Calculated properties

| Compound | Method | Remark | Surface reaction energy ΔE, each adsorbate in its own cell [eV] |
|---|---|---|---|
| *CH3NH2 → *CH2NH2 + *H over Ru(10-11) | rev-vdW-DF2 | not checked against measurements | -0.40 |
| *SiH2F → *SiHF + *H over Mo(321) | optB88-vdW//rev-vdW-DF2 | not checked against measurements | -0.36 |